Computed values

Calculations on scandium indium gallium nitride (Sc2InGaN4) (P3m1) with DFT-HSE06 yield a calculated band gap of 2.5 eV.
With DFT-HSE06, we obtain for SiC (Imm2) a calculated band gap of 0.5 eV. In the lab, SiC (6H, P63mc) shows a band gap of 2.9 eV (300 K, indirect).
With DFT-PBEsol, we obtain for SrAs3 (C2/m) a calculated band gap of 0.0 eV.
With PBEsol+DMFT, we obtain for strontium ruthenium gallium arsenide (SrRu2GaAs) (I4mm) a calculated band gap of 0.0 eV.
Calculations on HfSiO4 (I41/amd) (-3% uniaxial strain along [110], other dimensions held) with RS-DDH+SOC yield a calculated band gap of 8.3 eV. In the lab, unstrained HfSiO4 (amorphous) shows a band gap of 6.0 eV.
With HSE12s, we obtain for intermetallic RuAl5 (P-3m1) a calculated band gap of 0.0 eV.
Calculations on intermetallic HfIrAgSn (I-4m2) with HSEsol+SOC yield a calculated band gap of 0.5 eV.
Calculations on GeH3Cl (Cmc21) (at 3 GPa) with evGW@r²SCAN yield a calculated band gap of 8.1 eV.